{"compound": "bare Ru(0001)", "system": "surface Ru atom (bonded to 9 Ru, and to Ti and Br of the adsorbate; level with the adsorbate-free surface's top heavy atom; one of 4 alike) beside intact adsorbed TiBr4, coverage 0.99 per nm²", "method": "r2SCAN on r2SCAN+rVV10 geometries", "remark": "partly dissociated, with a bond stretched by over 18%", "ground-state q_Bader(Ru) [e]": -0.14, "Q_Bader of Ru (final state, incl. core-hole charge) [e]": -0.39, "highest minus lowest initial-state Ru 3d5/2 core-level shift (CLS) among like atoms [eV]": 0.16}